amorphous InGaZnO4 of low density (5.53 g/cm³), O atom (bonded to 2 Ga and 1 Zn at 1.83 to 2.01 Å), defect-free, quenched sample 1 by LAK on r2SCAN geometries (remark: such values missed their lab check; a learned potential made the glass) → NQCC C_Q for ¹⁷O 4.92 MHz